GFN1-xTB (tight binding) run on SnSi4Ge2C (#8), -3% biaxial strain in the (001) plane (remark: without LO-TO splitting) finished: highest Γ-point phonon frequency = 658 1/cm
r2SCAN run on HgAu2GeS2Te2 (#5), on the lattice of Ag2HgGeS2Te2 (remark: without LO-TO splitting) finished: highest Γ-point phonon frequency = 354 1/cm
rVV10 run on Pt3NbS8 (#164), on the lattice of NbSn3S8 (remark: without LO-TO splitting) finished: highest Γ-point phonon frequency = 305 1/cm
r2SCAN run on CuNb2CS2 (#156), -1.5% biaxial strain in the (11-20) plane (remark: without LO-TO splitting) finished: highest Γ-point phonon frequency = 637 1/cm
r2SCAN run on Pd2CuSn4 (R-3m), +5.4% shear strain between [0001] and [1-100] (remark: without LO-TO splitting) finished: highest Γ-point phonon frequency = 213 1/cm
rev-vdW-DF2 run on SnBr4 (#121) (remark: without LO-TO splitting) finished: highest Γ-point phonon frequency = 255 1/cm
PBEsol run on löllingite-type RuAs2, +2% uniaxial strain along [001] (remark: without LO-TO splitting) finished: highest Γ-point phonon frequency = 304 1/cm
LDA run on TlHCl2 (#166) (remark: without LO-TO splitting) finished: highest Γ-point phonon frequency = 969 1/cm
PET-OMat-S (machine-learned potential) run on ordered Ag2SnSTe1.5Se0.5 (#1) (remark: without LO-TO splitting) finished: highest Γ-point phonon frequency = 266 1/cm
PBEsol+U run on NiBaF6 (#148) (remark: without LO-TO splitting) finished: highest Γ-point phonon frequency = 650 1/cm
PBEsol run on InTlK2Cl8 (#82), at 2 GPa (remark: without LO-TO splitting) finished: highest Γ-point phonon frequency = 319 1/cm
GFN1-xTB (tight binding) run on In3BP4 (Amm2) (remark: without LO-TO splitting) finished: highest Γ-point phonon frequency = 512 1/cm
HSE06 run on Ga2Cr2YC (#123) (remark: without LO-TO splitting) finished: highest Γ-point phonon frequency = 598 1/cm
PBEsol run on InGaBAlAs4 (Pm), on the lattice of InGaBAlP4 (remark: without LO-TO splitting) finished: highest Γ-point phonon frequency = 633 1/cm
PBEsol run on B5N3PAs (Imm2), at 4 GPa (remark: without LO-TO splitting) finished: highest Γ-point phonon frequency = 1033 1/cm
HSE06 run on MgCd2S2Te (P3m1) (remark: without LO-TO splitting) finished: highest Γ-point phonon frequency = 306 1/cm